HSE06 predicts that TaNS (P21/c, no. 14) has a theoretical band gap of 0.64 eV.
PBEsol predicts that Zn3As2S2Cl8 (C2/m, no. 12) (at 2 GPa) has a density of 3.670 g/cm³, a mean distance to the nearest neighbour of 2.335 Å, a shortest distance from Cl to its first shell of neighbours of 2.284 Å, a longest distance from Cl to its first shell of neighbours of 2.858 Å and a change in volume of -22.31 %.
PBE predicts that NbBiN2Cl2 (Cmmm, no. 65) (remark: doubtful: the k-mesh, or the interpolation on it, may be too coarse) has a density of states within about 0.2 eV of the Fermi level of 0.203 states/eV per atom.
LDA gives AlGa2InSe6 (R3, no. 146) (-3% uniaxial strain along [0001]) an energy relative to the unstrained cell of 6.111 meV/atom and a uniaxial stress, positive in tension of -2.932 GPa.
PBE predicts that Te (Pm-3m, no. 221) (+1.5% shear strain between [110] and [001]) (remark: doubtful: the differences between the cells may be largely numerical noise or rounding) has a density of states within about 0.2 eV of the Fermi level of 0.594 states/eV per atom.
MACE-MPA-0 (machine-learned potential) predicts that Ga4CuCdO8 (F-43m, no. 216) has a bulk modulus of 146 GPa.
r2SCAN predicts that GaP (R-3m, no. 166) (+1% biaxial strain in the (11-20) plane) has a static permittivity of 12.4. When unstrained GaP (cubic, F-43m) is measured, the static permittivity is 11.1.
r2SCAN gives Ta2Se5 (Cmmm, no. 65) a volume of 28.5 Å³/atom.